Computed values

Crystal; System; Theory; Result
gaseous [GaFCl2]2; -; PBE0-D3(BJ); "Ga-F distance (centre to ligand) 1.910 Å; Ga-Cl distance (centre to ligand) 2.095 Å; intrinsic atomic orbital charge on the central Ga 1.05 e; Bader charge on the central Ga 1.82 e; distance between the two central atoms 2.940 Å"
gas-phase ligand exchange between GaF3 and SiH2Cl2 to form GaClF2 and SiH2ClF; -; ωB97X-D3(BJ); "Ga-F distance (reacting bond in the first reactant) 1.73 Å; Ga-F Mayer bond order (reacting bond in the first reactant) 1.06; Hirshfeld charge on the Ga in the first reactant 0.83 e; Si-Cl distance (reacting bond in the second reactant) 2.04 Å; Si-Cl Mayer bond order (reacting bond in the second reactant) 1.18; Hirshfeld charge on the Si in the second reactant 0.35 e"
gaseous GaF3(C2H4); -; PBE0-D3(BJ); "Ga-F distance (centre to ligand) 1.740 Å; Ga-C distance (centre to ligand) 2.474 Å; intrinsic atomic orbital charge on the central Ga 1.49 e; Bader charge on the central Ga 2.02 e"
gas-phase formation of Ga(HCOO)F2 and HF from GaF3 and HCOOH by protonolysis; -; ωB97X-D3(BJ); "Ga-F distance (reacting bond in the first reactant) 1.73 Å; Ga-F Mayer bond order (reacting bond in the first reactant) 1.06; Hirshfeld charge on the Ga in the first reactant 0.83 e; H-O distance (reacting bond in the second reactant) 0.97 Å; H-O Mayer bond order (reacting bond in the second reactant) 0.95"
gaseous GaF2Cl; -; PBE0-D3(BJ); "Ga-F distance (centre to ligand) 1.720 Å; Ga-Cl distance (centre to ligand) 2.085 Å; intrinsic atomic orbital charge on the central Ga 1.35 e; Bader charge on the central Ga 1.92 e"
pre-reaction complex of the gas-phase protolysis GaF3 + HI → GaF2I + HF; multiplicity: singlet; ωB97X-D3(BJ); "Ga-F distance (bond that the reaction breaks) 1.75 Å; Ga-F Mayer bond order (bond that the reaction breaks) 0.98; H-I distance (bond that the reaction breaks) 1.61 Å; H-I Mayer bond order (bond that the reaction breaks) 0.96; Ga-I distance (bond that the reaction forms) 2.76 Å; Ga-I Mayer bond order (bond that the reaction forms) 0.38"
the product complex of the gas-phase abstraction GaF3 + SiH3 → GaF2 + SiH3F; doublet; ωB97X-D3(BJ); "Ga-F distance (bond that the reaction breaks) 2.21 Å; Ga-F Mayer bond order (bond that the reaction breaks) 0.20; Si-F distance (bond that the reaction forms) 1.66 Å; Si-F Mayer bond order (bond that the reaction forms) 0.87"
gas-phase formation of GaF2I and HF from GaF3 and HI by protonolysis; -; ωB97X-D3(BJ); "Ga-F distance (reacting bond in the first reactant) 1.73 Å; Ga-F Mayer bond order (reacting bond in the first reactant) 1.06; Hirshfeld charge on the Ga in the first reactant 0.83 e; H-I distance (reacting bond in the second reactant) 1.61 Å; H-I Mayer bond order (reacting bond in the second reactant) 0.99"